Simulation summary

hydroxylated monoclinic HfO2(001), with 7.6 bridging OH per nm², F atom (bonded to H, and to Hf of the surface; donating an H bond to O) of intact adsorbed HF, coverage 0.95 per nm² by r2SCAN+rVV10 (remark: at best metastable, as a reacted form is lower) → d(F–H) 1.01 Å, d(F–Hf_surf) 2.42 Å, r(H···O) as hydrogen-bond donor 1.50 Å, height above the topmost non-hydrogen atom of the adsorbate-free surface 0.7 Å